Compound & Symmetry & Functional & Result & expt. \\
\hline
CaAu$_{11}$Al & C2/m, #12 & r2SCAN & ρ 15.22 g cm⁻³; signed distance to the hull of all other phases (positive above) 16 meV atom⁻¹; energy of cohesion 3.58 eV/atom; electronic density of states at the Fermi level N(E$_F$) 0.27 per eV per atom & - \\
lithium strontium hexafluoroaluminate & P$\bar{3}$1c, #163 & r2SCAN & ρ 3.43 g cm⁻³; signed distance to the hull of all other phases (positive above) -2 meV atom⁻¹; energy of cohesion 5.23 eV/atom & density = 3.45 g/cm³ (trigonal, 300 K) \\
Ba$_3$Ru$_2$O$_9$ & R$\bar{3}$c, #167 & r2SCAN & computed band gap 0.00 eV & - \\
AgAuTe4 & P2/c & r2SCAN & formation enthalpy -0.09 eV/atom & - \\